BaO<sub>3</sub>Zr (100) [No. 140], slab thickness = 6.0 Å / r²SCAN / mean distance to the closest neighbouring atom: 2.120 Å / film thickness measured between the outermost atomic centers: 4.822 Å / minimum interatomic distance: 1.920 Å
bct Sn (100) [No. 139], slab thickness = 7.9 Å / GGA-PBEsol / mean distance to the closest neighbouring atom: 3.197 Å / film thickness measured between the outermost atomic centers: 5.897 Å / minimum interatomic distance: 3.197 Å
MgN<sub>2</sub>Zr (11-20) [No. 166], slab thickness = 6.4 Å / GGA-PBE / mean distance to the closest neighbouring atom: 2.072 Å / film thickness measured between the outermost atomic centers: 4.656 Å / minimum interatomic distance: 2.058 Å
S<sub>6</sub>Sn<sub>2</sub>Ti [No. 12], two-dimensional structure, 2 ML / PBE+D3(BJ) / mean distance to the closest neighbouring atom: 2.499 Å / thickness between the outermost atoms: 8.832 Å / average spacing between adjacent layers: 5.752 Å
rock-salt NTi (110) [No. 225], slab thickness = 10.4 Å / GGA-PBEsol / mean distance to the closest neighbouring atom: 2.042 Å / film thickness measured between the outermost atomic centers: 8.857 Å / minimum interatomic distance: 1.974 Å
S<sub>10</sub>Sn<sub>4</sub>Ti [No. 12], two-dimensional structure, 1-layer / PBE+D3(BJ) / mean distance to the closest neighbouring atom: 2.533 Å / thickness between the outermost atoms: 3.026 Å / a-axis length: 3.610 Å / lattice parameter b: 31.40 Å
S<sub>4</sub>TiZr (010) [No. 11], slab thickness = 3.7 Å / GGA-PBEsol / mean distance to the closest neighbouring atom: 2.312 Å / film thickness measured between the outermost atomic centers: 3.353 Å / minimum interatomic distance: 2.197 Å
rhombohedral InSe, two-dimensional structure, 3 ML / PBE+D3(BJ) / mean distance to the closest neighbouring atom: 2.662 Å / thickness between the outermost atoms: 21.98 Å / average spacing between adjacent layers: 8.302 Å
Co<sub>2</sub>FeNi<sub>2</sub> (100) [No. 12], slab thickness = 10.6 Å / GGA-PBEsol / mean distance to the closest neighbouring atom: 2.398 Å / film thickness measured between the outermost atomic centers: 9.666 Å / minimum interatomic distance: 2.354 Å
AsGaInN (11-20) [No. 160], slab thickness = 5.6 Å / GGA-PBE / mean distance to the closest neighbouring atom: 2.175 Å / film thickness measured between the outermost atomic centers: 4.815 Å / minimum interatomic distance: 1.923 Å
δ-AuSn (11-20), slab thickness = 8.6 Å / DFT-LDA / mean distance to the closest neighbouring atom: 2.775 Å / film thickness measured between the outermost atomic centers: 6.498 Å / minimum interatomic distance: 2.756 Å
AgCdSb (110) [No. 216], slab thickness = 4.6 Å / GGA-PBEsol / mean distance to the closest neighbouring atom: 2.735 Å / film thickness measured between the outermost atomic centers: 2.576 Å / minimum interatomic distance: 2.698 Å
rock-salt FNa (001), slab thickness = 4.7 Å / GGA-PBE / mean distance to the closest neighbouring atom: 2.336 Å / film thickness measured between the outermost atomic centers: 2.367 Å / minimum interatomic distance: 2.336 Å
MnSe<sub>2</sub>Zn (11-20) [No. 156], slab thickness = 6.1 Å / GGA-PBEsol / mean distance to the closest neighbouring atom: 2.416 Å / film thickness measured between the outermost atomic centers: 4.392 Å / minimum interatomic distance: 2.366 Å
Cd<sub>2</sub>S<sub>2</sub>SeZn (100) [No. 119], slab thickness = 6.1 Å / GGA-PBEsol / mean distance to the closest neighbouring atom: 2.415 Å / film thickness measured between the outermost atomic centers: 4.639 Å / minimum interatomic distance: 2.293 Å
CoNi<sub>2</sub>Si<sub>6</sub> (001) [No. 71], slab thickness = 11.4 Å / GGA-PBEsol / mean distance to the closest neighbouring atom: 2.300 Å / film thickness measured between the outermost atomic centers: 9.512 Å / minimum interatomic distance: 2.258 Å
wolframite-type InO<sub>4</sub>V (010) [No. 13], slab thickness = 11.5 Å / GGA-PBE / mean distance to the closest neighbouring atom: 1.821 Å / film thickness measured between the outermost atomic centers: 10.15 Å / minimum interatomic distance: 1.714 Å
TaMo2S5Se [Cm], sheet, 1 layer / PBE+D3(BJ) / mean distance to the closest neighbouring atom: 2.427 Å / thickness between the outermost atoms: 3.305 Å / a-axis length: 3.245 Å / lattice parameter b: 16.83 Å
MoS<sub>5</sub>SeW<sub>2</sub> [No. 8], two-dimensional structure, 2 ML / PBE+D3(BJ) / mean distance to the closest neighbouring atom: 2.417 Å / thickness between the outermost atoms: 9.445 Å / average spacing between adjacent layers: 6.122 Å
Hg<sub>2</sub>Te<sub>3</sub>Zn (010) [No. 44], slab thickness = 13.3 Å / r²SCAN / mean distance to the closest neighbouring atom: 2.700 Å / film thickness measured between the outermost atomic centers: 11.54 Å / minimum interatomic distance: 2.618 Å
PdCo2 [P-3m1], (10-10) surface, 4.6 Å film / GGA-PBE / mean distance to the closest neighbouring atom: 2.386 Å / film thickness measured between the outermost atomic centers: 3.167 Å / minimum interatomic distance: 2.282 Å
As<sub>3</sub>GaIn<sub>2</sub> (100) [No. 119], slab thickness = 8.4 Å / GGA-PBEsol / mean distance to the closest neighbouring atom: 2.542 Å / film thickness measured between the outermost atomic centers: 6.929 Å / minimum interatomic distance: 2.446 Å
InO<sub>3</sub>Sc (11-20) [No. 161], slab thickness = 10.7 Å / DFT-LDA / mean distance to the closest neighbouring atom: 2.033 Å / film thickness measured between the outermost atomic centers: 9.576 Å / minimum interatomic distance: 1.965 Å
hexagonal NiSe [P63/mmc], (10-10) surface, 15.8 Å film / r²SCAN / mean distance to the closest neighbouring atom: 2.458 Å / film thickness measured between the outermost atomic centers: 14.68 Å / minimum interatomic distance: 2.439 Å
As<sub>2</sub>Ga<sub>3</sub>Sb (010) [No. 44], slab thickness = 18.5 Å / GGA-PBEsol / mean distance to the closest neighbouring atom: 2.492 Å / film thickness measured between the outermost atomic centers: 17.01 Å / minimum interatomic distance: 2.463 Å
B2 CoFe [Pm-3m], (110) surface, 6.0 Å film / GGA-PBE / mean distance to the closest neighbouring atom: 2.429 Å / film thickness measured between the outermost atomic centers: 4.037 Å / minimum interatomic distance: 2.392 Å
Cl<sub>6</sub>CsKSn (110) [No. 216], slab thickness = 14.9 Å / GGA-PBE / mean distance to the closest neighbouring atom: 2.701 Å / film thickness measured between the outermost atomic centers: 14.52 Å / minimum interatomic distance: 2.450 Å
BiSb<sub>2</sub>ScSe<sub>2</sub>Te<sub>4</sub>, two-dimensional structure / GGA-PBE / mean distance to the closest neighbouring atom: 2.844 Å / thickness between the outermost atoms: 7.144 Å / a-axis length: 4.180 Å / lattice parameter b: 7.389 Å / mean nearest-neighbour (NN) distance of bismuth for a coordination number of 6: 3.048 Å / mean nearest-neighbour (NN) distance of scandium for a coordination number of 6: 2.882 Å
NaO3Br(001) [P213], 13.3 Å film / r²SCAN / mean distance to the closest neighbouring atom: 1.805 Å / film thickness measured between the outermost atomic centers: 12.70 Å / minimum interatomic distance: 1.647 Å
SiTi (10-10) [No. 194], slab thickness = 8.9 Å / GGA-PBEsol / mean distance to the closest neighbouring atom: 2.496 Å / film thickness measured between the outermost atomic centers: 7.126 Å / minimum interatomic distance: 2.471 Å
MoW<sub>3</sub> (010) [No. 65], slab thickness = 4.5 Å / GGA-PBE / mean distance to the closest neighbouring atom: 2.595 Å / film thickness measured between the outermost atomic centers: 2.118 Å / minimum interatomic distance: 2.544 Å
SSe<sub>5</sub>Sn<sub>2</sub>Ti [No. 8], two-dimensional structure, 2 ML / PBE+D3(BJ) / mean distance to the closest neighbouring atom: 2.596 Å / thickness between the outermost atoms: 9.245 Å / average spacing between adjacent layers: 5.988 Å